Calculated properties

Formula & Symmetry & Case & measured & Theory & Remark & Result \\
\hline
In₃P₃S₃Tl₂ & Pm, no. 6 & - & - & r²SCAN & - & cell volume per atom 27 A^3/atom \\
Ir₄SrY & F4̄3m, no. 216 & - & - & PBEsol & - & density of states within about 0.2 eV of the Fermi energy 0.930 states/eV per atom; G_VRH 69.94 GPa; Hill-averaged Young's modulus 187.1 GPa; single-crystal elastic constant C11 266.6 GPa; single-crystal elastic constant C12 155.0 GPa; single-crystal elastic constant C44 81.36 GPa \\
HfTiZn & P4/nmm, no. 129 & - & - & MACE-MPA-0 (machine-learned potential) & - & wavenumber of the lowest-lying optical phonon at the Brillouin zone centre (negative if imaginary) 79.82 1/cm \\
HfO₂ & Pmn2₁, no. 31 & [100]–[010] shear strain: +2.25% & unstrained HfO2 (monoclinic, P21/c): band gap = 6.0 eV (approximate) & evGW0@PBEsol & - & computed energy gap 5.8 eV \\
AlGaInZr & Pmmm, no. 47 & - & - & HSE12s & - & computed energy gap 0.0 eV \\
AsGaNa & C2/m, no. 12 & -2% (001) biaxial strain & - & r²SCAN & - & computed energy gap 0.7 eV \\
AgAu₂Ga & I4/mmm, no. 139 & lattice parameters set to Pt₂AgGa values & - & r2SCAN-L & doubtful & average v_F 11.73 10⁵ m/s \\
Cr₄TaTi & F4̄3m, no. 216 & - & - & HSE06 & - & computed energy gap 0.0 eV \\
Ga₂InN₄Sc & P2/m, no. 10 & +2% axial strain in the [001] direction & - & HSE06 & - & computed minimum direct band gap 1.976 eV \\
As₂Co₂HfZr & P4̄m2, no. 115 & lattice parameters set to HfZrIr₂As₂ values & - & PBEsol+U & without LO-TO splitting & highest-frequency Γ mode without LO–TO splitting 199 1/cm \\
PbTe & P63/mmc & +0.8% uniaxial strain along [11-20] & - & GFN1-xTB (tight binding) & - & wavenumber of the lowest-lying optical phonon at the Brillouin zone centre (negative if imaginary) 57.78 1/cm \\
HgPb₂S₂Se & P3̄m1, no. 164 & - & - & PBEsol & - & formation energy -0.4 eV atom⁻¹ \\